Simulation summary

When gaseous SiEt(NMe2)2 (name: bis(dimethylamido)(ethyl)silicon) is calculated with ωB97M-V//ωB97X-D3(BJ), the Si 3p character of the excess-electron orbital in the relaxed anion is 48 %, the Si 3s character of the excess-electron orbital in the relaxed anion is 18 %, the N 2p character of the excess-electron orbital in the relaxed anion is 16 %, the C 2p character of the excess-electron orbital in the relaxed anion is 7 %, the H 1s character of the excess-electron orbital in the relaxed anion is 6 % and the root-mean-square radius of the excess electron's orbital at the optimized anion geometry is 2.0 angstrom. When gaseous SiHF2Br (name: bromodifluorosilane) is calculated with ωB97M-V//ωB97X-D3(BJ), the Si 3p character of the excess-electron orbital in the relaxed anion is 36 %, the Si 3s character of the excess-electron orbital in the relaxed anion is 24 %, the Br 4p character of the excess-electron orbital in the relaxed anion is 22 %, the F 2p character of the excess-electron orbital in the relaxed anion is 10 %, the excess-electron orbital weight outside the occupied free-atom shells (relaxed anion) is 5 % and the root-mean-square radius of the excess electron's orbital at the optimized anion geometry is 1.9 angstrom. We ran ωB97M-V//ωB97X-D3(BJ) on gaseous SiEt2 (name: diethylsilicon) and found that its Si 3p character of the excess-electron orbital in the relaxed anion is 92 %, its H 1s character of the excess-electron orbital in the relaxed anion is 6 % and its root-mean-square radius of the excess electron's orbital at the optimized anion geometry is 2.1 angstrom. We ran ωB97M-V//ωB97X-D3(BJ) on gaseous SiH2(iPr) (name: dihydrido(isopropyl)silicon) and found that its Si 3p character of the excess-electron orbital in the relaxed anion is 71 %, its Si 3s character of the excess-electron orbital in the relaxed anion is 17 %, its H 1s character of the excess-electron orbital in the relaxed anion is 6 %, its C 2p character of the excess-electron orbital in the relaxed anion is 4 % and its root-mean-square radius of the excess electron's orbital at the optimized anion geometry is 1.9 angstrom. When gaseous SiMeCl (name: chloro(methyl)silicon) is calculated with ωB97M-V//ωB97X-D3(BJ), the Si 3p character of the excess-electron orbital in the relaxed anion is 88 %, the Cl 3p character of the excess-electron orbital in the relaxed anion is 6 % and the root-mean-square radius of the excess electron's orbital at the optimized anion geometry is 2.0 angstrom. When gaseous SiF(OH) (name: fluoro(hydroxo)silicon) is calculated with ωB97M-V//ωB97X-D3(BJ) (remark: more diffuse functions might bind the anion more; the ion is at best metastable), the Si 3p character of the excess-electron orbital in the relaxed anion is 83 %, the O 2p character of the excess-electron orbital in the relaxed anion is 6 %, the excess-electron orbital weight outside the occupied free-atom shells (relaxed anion) is 8 % and the root-mean-square radius of the excess electron's orbital at the optimized anion geometry is 2.4 angstrom. We ran ωB97M-V//ωB97X-D3(BJ) on gaseous SiH3I (name: iodosilane) and found that its Si 3p character of the excess-electron orbital in the relaxed anion is 46 %, its I 5p character of the excess-electron orbital in the relaxed anion is 30 %, its Si 3s character of the excess-electron orbital in the relaxed anion is 14 %, its H 1s character of the excess-electron orbital in the relaxed anion is 7 % and its root-mean-square radius of the excess electron's orbital at the optimized anion geometry is 2.3 angstrom. When gaseous SiHI2 (name: diiodosilyl radical) is calculated with ωB97M-V//ωB97X-D3(BJ), the Si 3p character of the excess-electron orbital in the relaxed anion is 37 %, the I 5p character of the excess-electron orbital in the relaxed anion is 34 %, the Si 3s character of the excess-electron orbital in the relaxed anion is 21 %, the H 1s character of the excess-electron orbital in the relaxed anion is 6 % and the root-mean-square radius of the excess electron's orbital at the optimized anion geometry is 2.2 angstrom.